Computed values

LAK on r2SCAN geometries predicts that an O atom (bonded to 1 In, 1 Ga and 1 Zn; 3.81 Å from the defect) at interstitial H (charge +1; as a hydroxyl; nearest metals Zn at 2.3 Å, Zn at 2.6 Å, Zn at 2.6 Å, Zn at 2.7 Å and Ga at 2.8 Å) in InGaZnO₄ (amorphous) (remark: such values missed their lab check; a learned potential made the glass) has a ¹⁷O NMR quadrupolar coupling parameter C_Q of 2.76 MHz.